DFT results

Formula & System & Functional & Remark & Substitution energy (Cl taken from gaseous HCl minus ½ H2, Si returned to solid Si) [eV] & Segregation energy (from the like site 4.4 Å deep, negative if this site is favored) [eV] \\
\hline
Si-terminated tetragonal MoSi2(112) with Cl substituted for one first-layer Si atom & Cl shifts off the site during geometry optimization & RPBE on rescaled rev-vdW-DF2 geometries & the same calculation in rev-vdW-DF2 missed its lab check on pure metals & 0.21 & -4.12 \\